cubic AsGa, gallium vacancy defect paired with an arsenic-on-gallium antisite, charge 0, spin 1/2, about C1 symmetry, nucleus: As with 4 Ga at 2.45 to 2.47 Å, 4.05 Å from the atom with the most spin by DD-PBE0 on HSE06 geometries (remark: probably depends on the cell's size; rough, as it's sensitive to the k-mesh) → C$_{Q}$(⁷⁵As) 8.01 MHz